At the r2SCAN meta-GGA level, Mg2Ni3Be (R-3m) shows an enthalpy of formation of -0.2 eV/atom.
At the DFT (PBEsol) level, AlLu3S6 (No. 146) shows an enthalpy of formation of -1.8 eV/atom.
At the r²SCAN+rVV10 level, 1201-type CuSr2TlO5 shows an enthalpy of formation of -1.9 eV/atom.
According to r²SCAN+D4, ZnO2H2 (No. 36) has an enthalpy of formation of -1.3 eV/atom. Experimentally, ZnO2H2 (II (unstable)) has a formation enthalpy of -153.1 kcal/mol (298 K).
At the r²SCAN+rVV10 level, Tl2K2RbCl5 (No. 71) shows an enthalpy of formation of -1.8 eV/atom.
According to r2SCAN meta-GGA, AlNb12SiSb2 (No. 202) has an enthalpy of formation of -0.3 eV/atom.
At the r²SCAN+rVV10 level, RbWOCl5 (P1) shows an enthalpy of formation of -1.6 eV/atom.
According to r²SCAN+rVV10, In2CdTe4 (No. 87) has an enthalpy of formation of -0.4 eV/atom.
At the HSE06 hybrid DFT level, TiPtBa2O6 (No. 225) shows an enthalpy of formation of -2.4 eV/atom.
According to r²SCAN+rVV10, AlLi2NaF6 (No. 148) has an enthalpy of formation of -3.5 eV/atom.
At the r²SCAN+rVV10 level, ZrCoCl7 (No. 12) shows an enthalpy of formation of -1.6 eV/atom.
At the r2SCAN meta-GGA level, CsRbN6 (No. 127) shows an enthalpy of formation of -0.2 eV/atom.
At the optB86b-vdW level, Y2CBr2 (No. 164) shows an enthalpy of formation of -1.4 eV/atom.
According to r²SCAN+rVV10, La2C3 (No. 139) has an enthalpy of formation of -0.3 eV/atom.
According to r²SCAN+rVV10, BiI3 (No. 162) has an enthalpy of formation of -0.5 eV/atom. Experimentally, BiI3 (R-3) has a formation enthalpy of -150 kJ/mol, or -0.389 eV/atom (298 K).
According to r2SCAN meta-GGA, SrMg2Ag2 (I4/mmm) has an enthalpy of formation of -0.2 eV/atom.
According to r2SCAN meta-GGA, Co2SmN2 (No. 139) has an enthalpy of formation of -0.3 eV/atom.
According to r²SCAN+D4, Hg2ICl (No. 107) has an enthalpy of formation of -0.5 eV/atom.
According to r2SCAN meta-GGA, La7Li4Sb5O24 (No. 146) has an enthalpy of formation of -2.7 eV/atom.
At the r²SCAN+D3 level, BiSrO2Cl (No. 63) shows an enthalpy of formation of -2.3 eV/atom.
According to r2SCAN meta-GGA, YCdTe (P4/nmm) has an enthalpy of formation of -0.9 eV/atom.
At the r2SCAN meta-GGA level, GaMo8Hf (No. 12) (spin-restricted) shows an enthalpy of formation of 0.0 eV/atom.
At the r2SCAN meta-GGA level, KCu3Se2 (P-3m1) shows an enthalpy of formation of -0.5 eV/atom.
At the rev-vdW-DF2 level, BeS (No. 186) shows an enthalpy of formation of -1.2 eV/atom. Experiment gives BeS (sphalerite, F-43m) a formation enthalpy of -56.1 kcal/mol (powder).
At the r2SCAN meta-GGA level, NbScB4 (No. 191) shows an enthalpy of formation of -1.0 eV/atom.
At the r2SCAN meta-GGA level, Sr2ScVO6 (C2/m) shows an enthalpy of formation of -3.2 eV/atom.
According to r²SCAN+rVV10, K2BF5 (No. 15) (spin-restricted) has an enthalpy of formation of -3.1 eV/atom.
At the r²SCAN+rVV10 level, Cu2PbCaTe3 (No. 62) shows an enthalpy of formation of -0.6 eV/atom.
At the r²SCAN+rVV10 level, Ca2Tl5N (P-3m1) shows an enthalpy of formation of -0.4 eV/atom.
At the HSE06 hybrid DFT level, SnHfSrRaO6 (No. 47) shows an enthalpy of formation of -2.8 eV/atom.
According to r²SCAN+rVV10, K2CsP (No. 225) has an enthalpy of formation of -0.4 eV/atom.
According to DFT (PBEsol), Tc2CaP2 (No. 139) has an enthalpy of formation of -0.8 eV/atom.